Simulation summary

| crystal | symmetry | case | measured | method | remark | result |
|---|---|---|---|---|---|---|
| MgZn2Te3 | P3m1 | (11-20) face, 8.7 Å thick film | - | LDA | - | conduction band minimum below the vacuum level 3.7 eV |
| LaAgO2 | P63/mmc | neutral La antisite on the Ag site (La_Ag), calculated in a cell of 32 atoms | - | HSE06@PBE | - | calculated widest gap in the density of states around EF 3.121 eV; calculated occupied-unoccupied gap 0.391 eV |
| MgSnAs2 | - | (11-20) film, ≈9-Å-thick layer with the outermost As substituted by Sb, indices in the ordered crystal's lattice basis | - | HSE | - | calculated bandgap 0.9 eV |
| calcium diazenide | I4/mmm | (100) face, 9.0 Å thick film | - | PET-OMAD-S (machine-learned potential) | - | E_surf 0.6 J/m² |
| indium monosulfide | Pnnm | Sn-on-In substitution (Sn_In), 1 in every 16 substituted | - | GGA-PBEsol | doubtful: it relaxed to a cell whose proportions differ from the given one's by over 8% | substitution energy 0.5 eV |
| molybdenum monoarsenide | I41md | (110) face, 8.2 Å thick film | - | GGA-PBEsol | - | average nearest-neighbour interatomic distance 2.467 Å; film thickness (nucleus to nucleus) 7.220 Å; shortest interatomic distance 2.382 Å |
| Ba2Pd4BiAs3 | I4mm | - | - | r²SCAN | - | average volume per atom 24 Å³ per atom |
| CoPtSi2 | Pmc21 | (010) face, 5.9 Å thick film | - | GGA-PBEsol | - | E_vac − EF 4.8 eV |
| HfZr2N3 | P-3m1 | - | - | LDA | - | density of states within about 0.2 eV of the Fermi energy 0.315 states/eV per atom |
| TaN | P63/mmc | (10-10) surface, 10.0 Å film | TaN (phase not stated): work function 4.3 eV (film, approximate, gate metal) | r2SCAN+rVV10 | - | E_vac − EF 4.4 eV |
| ordered InSe0.5S0.5 | P63mc | - | - | PBE+D3 | - | electron effective mass 0.10 m0 |
| In3Ga2AlP6 | P3m1 | Pb-on-Ga substitution (Pb_Ga) (site 1 of 2), 1 in every 6 substituted | - | r²SCAN | - | calculated widest gap in the density of states around EF 0.505 eV; calculated occupied-unoccupied gap 0.000 eV |
| TiSi2-type titanium digermanide | - | (100) face, 7.5 Å thick film | bulk TiGe2 (Fddd): band gap 0 eV (metallic, no gap) | GGA-PBEsol | - | calculated bandgap 0.0 eV |
| MoAsBr | - | S-on-Br substitution (S_Br) in a sheet, 1 in every 12 substituted | - | LDA | doubtful | net spin magnetisation per cell 0.000 Bohr magnetons; maximum atom-resolved spin moment 0.000 Bohr magnetons |
| TiGeSi | F222 | (110) face, 6.4 Å thick film | - | GGA-PBE | - | density of states within about 0.2 eV of the Fermi energy 0.529 states/eV per atom |
| Bi2Te2Se | R-3m | sheet, thickness 1 layer | - | r2SCAN+D3(BJ) | - | conduction band minimum below the vacuum level 4.4 eV |
| WGeSi | I4mm | (110) face, 9.2 Å thick film | - | GGA-PBE | - | E_vac − EF 4.4 eV |
| GeSe2 | P-3m1 | sheet, 1 layer | - | PBE+D3(BJ) | - | average nearest-neighbour interatomic distance 2.569 Å; distance between the outermost atomic planes 3.045 Å; cell parameter a 3.585 Å |
| zirconium dodecaboride | Fm-3m | (001) face, 11.1 Å thick film | - | PET-MAD-S 1.6 (machine-learned potential) | - | E_surf 3.7 J/m² |
| CuAl5 | Cmmm | - | - | EAM (force field) | - | lowest zone-center optical phonon frequency (negative if imaginary) 216.8 cm⁻¹ |
| In2AlPSb2 | Cm | - | - | HSE | - | calculated smallest direct gap 1.124 eV |
| RuSeTe | Pmn21 | - | - | PET-OMAD-S (machine-learned potential) | - | lowest zone-center optical phonon frequency (negative if imaginary) 102.2 cm⁻¹ |
| Zr3Al | - | (0001) film, about 10 Å thick, with Nb for the outermost Zr | - | GGA-PBEsol | - | average nearest-neighbour interatomic distance 2.803 Å; distance between the outermost atomic planes 7.560 Å; dNN between a substituted site and the rest of the film 2.804 Å |
| BaSr2Ti3O9 | P-3m1 | neutral O vacancy (V_O) (site 2 of 2), calculated in a cell of 30 atoms | - | GGA-PBE | doubtful | net spin magnetisation per cell 0.442 Bohr magnetons; maximum atom-resolved spin moment 0.030 Bohr magnetons |
| In7P2As5 | R3m | neutral As vacancy (V_As) (site 2 of 5), calculated in a cell of 42 atoms | - | HSE06+D4 | doubtful | calculated widest gap in the density of states around EF 0.260 eV; net spin magnetisation per cell 1 Bohr magnetons |
| ordered In0.5Al0.125Ga0.375S0.5Se0.5 | Pm | - | - | MACE-MPA-0+D3(BJ) (machine-learned potential) | - | average volume per atom 26 Å³ per atom |
| TaMoN2 | P-3m1 | - | - | optB88-vdW | doubtful: it includes the strain energy of another functional's geometry | formation energy from the elements -0.9 eV atom⁻¹ |
| TiPI | P3m1 | S substituting for P, 1 in 9 | - | PBE+D3(BJ) | - | calculated widest gap in the density of states around EF 0.642 eV; calculated occupied-unoccupied gap 0.000 eV |
| GeSiO4 | Cmmm | neutral O vacancy (next to 2 Ge and 1 Si), under -1.5% of biaxial strain in the (001) plane ({001} on the underlying tetragonal axes), 24-atom cell | - | HSE06@PBE | - | calculated widest gap in the density of states around EF 3.303 eV; calculated occupied-unoccupied gap 3.303 eV |
| ordered Cs0.5Rb0.5GaS2 | C2 | - | - | SevenNet-0+D3(BJ) (machine-learned potential) | - | bulk elastic modulus 18 GPa |
| Ga4Sb3P | P-43m | - | - | GGA-PBE | - | average volume per atom 27 Å³ per atom |
| lanthanum hexaboride | Pm-3m | (111) face, 9.5 Å thick film | work function 2.9 eV (single crystal, (111) face, thermionic and retarding methods) | GGA-PBEsol | - | E_vac − EF 4.2 eV |